Computed values

r2SCAN+rVV10 run on five-coordinate site of GaF₃(011̄2), top Ga atom (originally bonded to 5 F) carrying 1 H (the surface has 1 F fewer), 2.01 nm² cell (remark: a state may be metastable) finished: Ga Bader charge = 1.98 e, Ga atom outward displacement = 0.00 angstrom, shortest surface bond of the Ga atom = 1.86 angstrom, number of surface atoms still bonded to the Ga atom = 4